First-principles data

With DFT (r2SCAN), we obtain for In2Ir3S2 (space group R-3m) a heat of formation of -0.4 eV per atom. With r²SCAN+rVV10, we obtain for C28H32N2O4S4 (space group P-1) a heat of formation of -0.1 eV per atom. With r²SCAN+U, we obtain for SnNiK2O4 (space group C2) a heat of formation of -1.6 eV per atom. Calculations on AuTi10Sb5 (space group I422) with DFT (r2SCAN) yield a heat of formation of -0.6 eV per atom. With DFT (r2SCAN), we obtain for AgMgBa (space group Pnma) a heat of formation of -0.2 eV per atom. Calculations on BiCmV2O8 (space group I-4m2) with DFT (r2SCAN) yield a heat of formation of -2.6 eV per atom. Calculations on Rb3NpP2O8 (space group C2/m) with DFT (r2SCAN) yield a heat of formation of -2.7 eV per atom. With r²SCAN+rVV10, we obtain for Ta2InTe4 (space group Imm2) a heat of formation of -0.3 eV per atom. With r²SCAN+rVV10, we obtain for AlLaTe3 (space group C2/m) a heat of formation of -1.1 eV per atom. Calculations on RhCoSr2O5 (space group Cmc21) with r²SCAN+U yield a heat of formation of -2.0 eV per atom. Calculations on Ba2Au3Zn5 (space group Ibam) with DFT (r2SCAN) yield a heat of formation of -0.5 eV per atom. With DFT (r2SCAN), we obtain for Au2PtSc (space group I-4m2) a heat of formation of -0.8 eV per atom. With DFT (r2SCAN), we obtain for Ni5Cu6Zn (space group Cmmm) a heat of formation of 0.0 eV per atom. With r²SCAN+rVV10, we obtain for C4H10CaN8O6 (space group P-1) a heat of formation of -0.6 eV per atom. With r²SCAN+rVV10, we obtain for PbAgNa2Cl6 (space group R3) a heat of formation of -1.4 eV per atom. Calculations on Y4CeN5 (space group I4/m) with DFT (r2SCAN) yield a heat of formation of -1.9 eV per atom. With r²SCAN+rVV10, we obtain for C7H9N3S (space group P21/c) a heat of formation of 0.0 eV per atom. Calculations on C19H15NO5 (space group P-1) with r²SCAN+rVV10 yield a heat of formation of -0.2 eV per atom. With r²SCAN+rVV10, we obtain for C8H10O4 (space group P-1) a heat of formation of -0.5 eV per atom. Calculations on PtKO3 (space group R-3) with DFT (r2SCAN) yield a heat of formation of -0.9 eV per atom. Calculations on Ba2In4GaGe3 (space group P-4m2) with DFT (r2SCAN) yield a heat of formation of -0.4 eV per atom. Calculations on AgI2Cl4 (space group Imm2) with r²SCAN+rVV10 yield a heat of formation of -0.3 eV per atom. With r²SCAN+rVV10, we obtain for PtCoS4 (space group C2/m) a heat of formation of -0.4 eV per atom. With DFT (r2SCAN), we obtain for MoPd3Cu2 (space group P4/mmm) a heat of formation of -0.1 eV per atom.